Calculations on the reaction O-H* + MoO2Cl2 → O-MoO2Cl* + HCl on amorphous Ta2O5 with 4.7 OH/nm² (A = 1.27 nm² per cell) with HSE06-D3(BJ)//r2SCAN+rVV10 (remark: r2SCAN+rVV10 missed its lab check on barriers; a higher saddle may lie on the way; a lower path may exist; a proton moves first, over the path's highest saddle; includes a surface proton's move; one patch of a glass that a learned potential made; other bonds change too; the slab has a lower form) yield an activation barrier (from the adsorbed state) of 0.55 eV.
With r2SCAN+rVV10, we obtain for one Ag atom on free-standing pristine monolayer 1T-PtS2 (at the transition state for passing through) (remark: the highest hop lies on one face, not in the crossing) a distance from the sheet's mid-plane of 1.67 Å, a Bader charge of Ag of 0.39 e, a Hirshfeld moment of Ag of 0.04 μB, a net spin moment of 1 μB, a shortest Ag-S distance of 2.38 Å and a shortest Ag-Pt distance of 2.60 Å.
With vdW-DF2, we obtain for Ta(NtBu)(NEt2)3 adsorbed on Mo(110), with half a layer of O in threefold hollows (2×1) (intact molecule, surface coverage 0.55 nm^-2) a shortest bond from adsorbate Ta to surface O of 2.40 Å.
With RPBE//r2SCAN+rVV10, we obtain for the reaction Ta(NMe2)5 → Ta(NMe2)4* + NMe2* (dissociative adsorption) on bare amorphous InGaZnO4 (A = 1.16 nm² per surface cell) (remark: r2SCAN+rVV10 missed its lab check on barriers; one patch of a glass that a learned potential made; other bonds change too) an activation barrier (from the adsorbed state) of 0.74 eV, a transition-state energy (relative to the separated reactants) of 0.86 eV, a reverse barrier of 1.59 eV and an overall barrier (largest rise from any state to a later one) of 0.86 eV.
With TASK, we obtain for a C dangling bond (backed by three Si, a C adatom over a second-layer C) with N in place of the C near the interface of SiO2 on the polar faces of 4H-SiC (0.4 Å into the amorphous SiO2 from interface 1, the Si face, (0001), of 4H-SiC against SiO2) (remark: one site in one model; shallow levels aren't counted; includes a wider rearrangement of the stack) a stable charge with the Fermi level at the VBM of 4H-SiC of 2 e and a stable charge with the Fermi level at the CBM of 4H-SiC of -1 e.
Calculations on polar orthorhombic Hf0.5Zr0.5O2 (space group 29) with cation-site Sr at 9.38% and compensating O vacancies on 4.69% of the O sublattice (σ = 0, single SQS configuration, Zr15Hf14Sr3O61) with HSE06 (remark: not checked against measurements) yield a lattice constant a of 5.279 Å, a lattice constant b of 5.100 Å and a lattice constant c of 5.154 Å.
With HISS, we obtain for H interstitial near the amorphous Al2O3/amorphous InGa3Zn2O8 interface (depth of 0.6 Å in amorphous Al2O3 from interface 1, 1 O neighbor(s) in charge state +1, 2 O neighbor(s) in charge state -1) (remark: one site in one model; one charge is only metastable; the H stays a proton, with its electrons on the stack's own atoms; the same calculation in HSE06 missed its lab check) a transition level above valence band of amorphous InGa3Zn2O8 (+1/0) of 5.90 eV and a transition level above valence band of amorphous InGa3Zn2O8 (+1/-1) of 4.25 eV.
Calculations on Co(PF3)3(a) → Co(PF3)2(a) + PF3(a), CoAl(110), Al/Co termination with RPBE//rev-vdW-DF2 (remark: the program warned about an electronic state; the barrier may be far too high, as the path may not begin at the reactant's lowest pose; only an estimate, as no saddle converged) yield an activation barrier from the adsorbed reactant of 0.46 eV.
Calculations on the transition state of the gas-phase ligand exchange TiCl4 + Al(C2H5)3 → Ti(C2H5)Cl3 + Al(C2H5)2Cl (singlet path, step 1 of 2) with ωB97X-D3(BJ) yield a Al-Cl distance (bond that the reaction forms) of 2.54 Å and a Al-Cl Mayer bond order (bond that the reaction forms) of 0.26.
Calculations on the reaction C2H4(g) → C2H4* (addition to dangling bonds; one C atom bonds to each site) at the two atoms of one dimer (bare Ge and bare Ge) on clean Si(001)-2×1 (2.36 nm² cell) with r2SCAN+rVV10 (remark: this method missed its lab check on barriers) yield an activation barrier (from the adsorbed state) of 0.29 eV, a transition-state energy (relative to the separated reactants) of -0.54 eV and a reverse barrier of 0.92 eV.
Calculations on an N DB with three Ga back bonds near the Al2O3/(0001) GaN interface (1.0 Å into the GaN from interface 2, the N face, (000-1), of GaN against Al2O3, total charge 0, reaction: N• + H2 → N-H + H) with r2SCAN+rVV10 (remark: one path at one site in one model; not checked against measurements) yield an energy of the transition state relative to the neutral dangling bond alone and H2 in the gas of 0.35 eV, an energy of the final state relative to the neutral dangling bond alone and H2 in the gas of -0.15 eV and a reaction energy from separated reactants to separated products of -0.14 eV.
With r2SCAN, we obtain for tetragonal (P42/nmc) ZrO2 with Cd on 9.38% of the cation sites and compensating vacancies on 4.69% of the O sites (stress-free, one quasi-random Zr29Cd3O61 cell) (remark: the same calculation in r2SCAN+rVV10 missed its lab check; the polar phase is strongly distorted; the tetragonal cell is distorted, and is tetragonal only on average) an energy relative to the polar Pca21 phase of -53.5 meV per formula unit.
Calculations on the second transition state in the aqueous cleavage of the Ge-Ge bond of Ge(GeH3)(SiH3)(OH)-GeH3 (a cluster model of SiGe) by F⁻ (3 further explicit waters, etchant at 1 mol/L, direct path with no adduct; at this point: H transfer) with ωB97M-V/SMD//B3LYP-D4 yield an intrinsic atomic orbital charge on the central Ge of 0.91 e and an intrinsic atomic orbital charge on the leaving Ge of -0.08 e.
Calculations on the gas-phase reaction MoOCl2 → MoOCl + Cl with ωB97M-V//PBE0-D3(BJ) yield a reaction enthalpy at 298 K of 429.5 kJ/mol.
With ωB97M-V//ωB97X-D3(BJ), we obtain for the gas-phase dissociative ionization e⁻ + InH(NMe2)2 → InH(NMe2)⁺ + NMe2 + 2 e⁻ (remark: not checked against measurements) a thermochemical threshold energy at 0 K of 8.96 eV.
With ωB97X-D3(BJ), we obtain for gaseous LuI2⁻ (singlet, anion of: lutetium diiodide) a Hirshfeld charge on the Lu atom of -0.12 e and a Hirshfeld charge on each I atom of -0.44 e.